| Formula | Space group | Functional | Result |
|---|---|---|---|
| Be2MgP2 | P-3m1 | DFT-r2SCAN | density 2.43 g/cc; formation energy with respect to competing phases -81 meV atom⁻¹; E_coh 3.80 eV atom⁻¹ |
| Ti6PtZn | Pm-3 | DFT-r2SCAN | density 7.11 g/cc; formation energy with respect to competing phases 14 meV atom⁻¹; E_coh 4.81 eV atom⁻¹; electronic DOS g(E_F) 1.04 per eV per atom |